{"compound": "As vacancy with added F near the interface of Al₂O₃ on In₀.₅Ga₀.₅As(001) terminated by arsenic", "system": "depth 1.1 Å in the In₀.₅Ga₀.₅As, upper As-terminated (001) face against Al₂O₃, interface 1", "method": "HISS", "remark": "one site in one model; one charge is only metastable; the same calculation in HSE06 missed its lab check", "ε(+2/+1) − E_VBM, In₀.₅Ga₀.₅As [eV]": 0.89}